breaking of the Si-O bond in a cluster model of SiO2, Si(OH)2F-OSiH3, on reaction with F⁻ in the aqueous phase, 3 extra explicit H2O, [etchant] = 1 M, associative pathway / B3LYP-D4/C-PCM (remark: this method missed its lab check) / free-energy increase ΔG at 25 °C between the two states identified by ωB97M-V as setting the barrier: 50.8 kJ/mol
Si(100)-(2×1), with one F on each dimer atom, etch step (*Si)SiF3 + HF(g) → *SiH + SiF4(g) (HF breaking the last Si-Si back bond; once the site has reacted with 2 F2; Ge in place of one of the site's Si neighbours), 1.18 nm² cell / transition-state theory on RPBE//r2SCAN+rVV10 (remark: r2SCAN+rVV10 missed its lab check on barriers) / lg(r/s⁻¹) per free surface site at 25 °C, starting from the gas at a pressure of 1 Torr: -23.2 / lg(r/s⁻¹) per free surface site at 250 °C, starting from the gas at a pressure of 1 Torr: -12.3 / lg(r/s⁻¹) per free surface site at 600 °C, starting from the gas at a pressure of 1 Torr: -6.5
bare (110) face of GaAs, surface As atom (bonded to 3 Ga, and to Si of the adsorbate; 0.2 Å below the adsorbate-free surface's top heavy atom) beside the adsorbed product of the step SiMe3(NMe2) → SiMe3* + NMe2*, adsorbed at an areal density of 0.74/nm² / r2SCAN ΔSCF on r2SCAN+rVV10 geometries (remark: its lab check passed, but had no case like this; its calibration, in a metal, may not carry over; the product may have lower forms) / As 3d5/2 XPS binding energy referred to the vacuum level of the surface before adsorption and calibrated to a single measured peak: 45.90 eV
gaseous MnBr(CO)4, name: bromotetracarbonylmanganese / ωB97X-D3(BJ) / r(Mn-Br): 2.359 angstrom / shortest Mn–C bond length (central atom to ligand): 1.815 angstrom / center-to-ligand d_max(Mn–C): 1.889 angstrom / smallest angle between Mn–Br and Mn–C bonds at the same Mn atom: 87 degrees / largest ∠Br–Mn–C: 135 degrees / minimum bond angle θ(C–Mn–C): 91 degrees
HI adsorbed on Al-terminated Al3Ti(110) / rev-vdW-DF2 (remark: this method missed its lab check; some starts fell apart, so it may be short-lived) / adsorption energy E_ads (negative = bound): -0.30 eV
the second intermediate in the aqueous cleavage of the Sc-O bond of Sc(OH)2(H2O)-OSc(OH)2(H2O) (a cluster model of Sc2O3) by HF2⁻, 3 further explicit waters, etchant at 1 mol/L, a path on which the metal first binds the new group; at this point: with the bond whole and a new group other than water on the metal / B3LYP-D4/C-PCM / Sc–O(leaving group) distance: 2.138 angstrom
the gas-phase dissociative ionization e⁻ + GaBr3(PMe3) → GaBr2(PMe3)⁺ + Br + 2 e⁻ / B2GP-PLYP-D3(BJ)//ωB97X-D3(BJ) (remark: not checked against measurements) / thermochemical reaction threshold ΔE(0 K): 9.78 eV
the reaction TiNI3* → TiNI2* + I* on N/Ti-terminated TiN(100) / harmonic transition-state theory on RPBE//rev-vdW-DF2 / lg(k_fwd/s⁻¹) at 200 °C: 9.9 / lg(k_fwd/s⁻¹) at 300 °C: 10.4 / lg(k_fwd/s⁻¹) at 400 °C: 10.7 / log10 of the reverse rate coefficient in s⁻¹ per surface site at 300 °C, for unit coverages of the reacting species: 8.2
subsurface interstitial C under the Si-terminated PtSi(011) surface, axes b < a < c, 1.3 C atoms/nm², most stable site 2.37 to 4.73 Å deep / r2SCAN+rVV10 on rescaled rev-vdW-DF2 geometries (remark: the same calculation in rev-vdW-DF2 missed its lab check on pure metals) / E_abs (C reference: CH4(g) − 2 H2(g), exothermic if < 0): 4.61 eV / energy relative to the C adatom: 1.11 eV
gas-phase reaction In(tBu)Cl2 → InHCl2 + Me2C=CH2 / PBE0-D3(BJ) (remark: not checked against measurements) / enthalpy change of the reaction at 298 K: 97.5 kJ/mol / reaction entropy at 298 K and 1 bar: 159 J/(mol K)
rock-salt magnesium monoxide, interstitial B (B_i), defects of charge +3 at 1 × 10²⁰ cm⁻³, no scattering by free electrons or holes / r2SCAN + T-matrix and Boltzmann transport (remark: this method missed its lab check on dopants that give free carriers; the defect's scattering is probably a little low) / lattice thermal conductivity at 300 K with defect scattering from force-constant changes only (defect mass neglected): 35.8 W m⁻¹ K⁻¹
hexagonal Ru2B3 (P63/mmc, No. 194) / optB88-vdW//rev-vdW-DF2 (remark: not checked against measurements) / ΔHf(298 K), harmonic approximation: -0.302 eV/atom
slab model of the monoclinic HfO2 (010) surface (P21/c, free-standing, 6 cation layers), surface cell: 1 × 2, adsorbates: none / HSE06 on r2SCAN+rVV10 geometries (remark: not checked against measurements; the k-mesh can miss a band edge) / ionization energy averaged over both surfaces: 9.12 eV / χ (mean of both faces): 3.59 eV / calculated band gap (counting any surface states): 5.54 eV
amorphous Al2O3 surface bearing 7.2 OH groups per nm², reaction [C4H7O2]* + Mo(CO)6 → [C4H7O2]Mo(CO)5* + CO at a full inhibitor layer of butanoic acid (bound by nPrCOOH + OH* → C4H7O2* + H2O; 4.5 per nm²), cell footprint 1.11 nm², gas pressure set to 10 Pa / transition-state theory on optB88-vdW//r2SCAN+rVV10 (remark: not checked against measurements; one patch of a glass that a learned potential made; the slab has a lower form; with estimated vibrations) / kB T² d ln k/dT for the reaction from the adsorbed state at 250 °C: 1.58 eV / log10 of the rate constant from the adsorbed state in s⁻¹ at 250 °C: -3.0 / log10 of the reverse rate constant in s⁻¹ at 250 °C: 10.3 / log10 of the reactive sticking coefficient at 250 °C: -14.3
dissociative electron attachment to gas-phase SiF2(NCO) forming NCO⁻ and SiF2 / ωB97M-V//ωB97X-D3(BJ) (remark: not checked against measurements) / thermochemical reaction threshold ΔE(0 K): -0.72 eV
gas-phase reaction TaBr5 + H2O → TaBr4(OH) + HBr / r2SCAN-D4//PBE0-D3(BJ) (remark: not checked against measurements) / enthalpy change of the reaction at 298 K: -8.7 kJ/mol
the reaction SiH2SiH2* → 2 SiH2* on Si-terminated TiSi(210) (axes b < c < a) / harmonic transition-state theory on r2SCAN+rVV10//rev-vdW-DF2 (remark: the same calculation in rev-vdW-DF2 missed its lab check on barriers; the saddle has no imaginary mode on a rigid slab) / lg(k_fwd/s⁻¹) at 200 °C: 3.3 / lg(k_fwd/s⁻¹) at 300 °C: 5.0 / lg(k_fwd/s⁻¹) at 400 °C: 6.2 / log10 of the reverse rate coefficient in s⁻¹ per surface site at 300 °C, for unit coverages of the reacting species: 8.7
an isolated pair of neutral Cd and Ir atoms, lowest electronic state found, head-on collision, by centre-of-mass energy / scalar-relativistic LDA (remark: not checked against measurements) / r_min at 300 eV: 0.983 angstrom / r_min at 1000 eV: 0.743 angstrom / r_min at 3000 eV: 0.548 angstrom
gas-phase dissociative ionization e⁻ + (CH2SiH2)3 → C3H11Si3 (SMILES [CH]1[SiH2]C[SiH2]C[SiH2]1) + H⁺ + 2 e⁻, parent molecule: 1,3,5-trisilacyclohexane / ωB97M-V//ωB97X-D3(BJ) (remark: not checked against measurements) / thermochemical reaction threshold ΔE(0 K): 17.66 eV
Zr-doped InGaZnO4 (R3m, 4% of Ga sites, 4.9×10²⁰ cm⁻³), Ga/Zn layer-ordered crystal, periodic neutral dopants, pristine r2SCAN cell, no SOC / LAK on r2SCAN geometries (remark: not checked against measurements) / mean position above Ev of the Zr d level in the conduction band: 4.88 eV / energy above the valence band edge of the bottom of the conduction-band Zr d level: 4.76 eV / high-energy edge of the zirconium d level in the conduction band, measured from the top of the valence band: 5.03 eV / filling factor of the Zr d level inside the conduction band (CB): 0.0 % / dopant (Zr) contribution to the Zr d level within the conduction band (CB): 58 %
amorphous Ga-Zn oxide (Ga:Zn = 1:1), O atom (bonded to 1 Ga and 2 Zn at 1.86 to 1.93 Å), defect-free, quenched sample 2 / r2SCAN with semicore states (remark: such values missed their lab check; a learned potential made the glass) / NQCC C_Q for ¹⁷O: 4.69 MHz
cubic NiAl (nickel monoaluminide) (Pm-3m, No. 221), vacancy-mediated Hf diffusion, replacing aluminum, with an aluminum-site vacancy as its partner / RPBE on r2SCAN geometries (remark: the same calculation in r2SCAN missed its lab check; an upper bound) / activation energy of diffusion at a fixed vacancy concentration: 1.46 eV
gaseous GaMe2(StBu), name: (tert-butanethiolato)dimethylgallium / PBE0-D3(BJ)//ωB97X-D3(BJ) (remark: not checked against measurements) / vertical ionisation energy (VIE): 8.49 eV / IP_ad: 7.95 eV / electron affinity (adiabatic): 0.20 eV / vertical detachment energy (VDE) of the anion: 1.24 eV
4H-carborundum (P63mc, No. 186), substitutional Cl impurity at the C site (Cl_C), C(h) site, total magnetization 0 μ_B (q = +3) and 1 μ_B (q = +2), metastable structure at q = +3 / HISS (remark: such barriers missed their lab check, and real ones can be far lower) / Eb,p (classical, CC diagram, q = +2 before capture): 1.01 eV / Marcus barrier for hole capture in charge state +2: 1.04 eV